We ran r²SCAN+rVV10 on a surface Ru atom (bonded to 9 Ru, and to Cl of the adsorbate; level with the adsorbate-free surface's top heavy atom; one of 2 alike) beside intact adsorbed SiMeCl3 on uncovered (0001) face of ruthenium (adsorbate coverage of 0.99 per nm²) (remark: at best metastable, as a reacted form is lower) and found that its smallest bond length d(Ru–Ru) is 2.60 Å, its maximum Ru–Ru bond length is 2.74 Å and its substrate–adsorbate bond distance d(Ru–Cl) is 2.62 Å.